Computed values

r2SCAN meta-GGA run on trigonal ZnMg5Se4Te2 (P3m1) finished: heat of formation = -1.19 eV atom⁻¹
MACE-MPA-0 (machine-learned potential) run on tetragonal Au8Li (I4/mmm) finished: heat of formation = -0.16 eV atom⁻¹
DFT (PBEsol) run on rhombohedral V4WC4O (R-3m) finished: heat of formation = -0.67 eV atom⁻¹
r2SCAN+rVV10 run on Al7AsSb6 (I-4m2) finished: heat of formation = -0.27 eV atom⁻¹